First-principles data

amorphous InGaZnO4, Zn atom (bonded to 5 O; 3.88 Å from the defect) at interstitial H (charge -1; as H on metal; nearest metals Ga at 1.6 Å, In at 2.5 Å, In at 2.8 Å, In at 3.1 Å and Ga at 3.2 Å) by r2SCAN (remark: such values missed their lab check; a learned potential made the glass; usually not the lowest form at this charge) => ⁶⁷Zn quadrupole coupling C_Q (eQV_zz/h) 15.7 MHz, EFG asymmetry parameter η 0.05
amorphous indium zinc oxide with an atomic In:Zn ratio of 1:3, Zn atom (bonded to 4 O at 1.89 to 2.19 Å), non-defective cell, melt-quench realization 2 by r2SCAN (remark: such values missed their lab check; a learned potential made the glass) => ⁶⁷Zn quadrupole coupling C_Q (eQV_zz/h) 28.6 MHz, EFG asymmetry parameter η 0.59
amorphous InGaZnO_x (In/Ga/Zn molar ratio 4/2/3), Zn atom (bonded to 4 O; 3.27 Å from the defect) at interstitial H (charge -1; as H on metal; nearest metals Zn at 1.8 Å, In at 1.9 Å, Zn at 3.0 Å, Zn at 3.1 Å and In at 3.2 Å) by r2SCAN (remark: such values missed their lab check; a learned potential made the glass; usually not the lowest form at this charge) => ⁶⁷Zn quadrupole coupling C_Q (eQV_zz/h) -14.6 MHz, EFG asymmetry parameter η 0.28
amorphous InGaZnO_x (In/Ga/Zn molar ratio 1/3/6), Zn atom (bonded to 4 O; 2.72 Å from the defect) at an O vacancy (charge +2; the missing O was bonded to 1 Ga and 3 Zn; nearest metals Zn at 2.2 Å, Ga at 2.5 Å, Zn at 2.6 Å, Zn at 2.7 Å and Zn at 3.4 Å) by HSE06 on r²SCAN geometries (remark: such values missed their lab check; a learned potential made the glass; the sign means little, as η is near 1) => ⁶⁷Zn quadrupole coupling C_Q (eQV_zz/h) 16.7 MHz
amorphous Ga-Zn oxide (Ga:Zn = 1:1), Zn atom (bonded to 4 O at 1.85 to 2.04 Å), defect-free, quenched sample 1 by r2SCAN (remark: such values missed their lab check; a learned potential made the glass) => ⁶⁷Zn quadrupole coupling C_Q (eQV_zz/h) -20.3 MHz, EFG asymmetry parameter η 0.41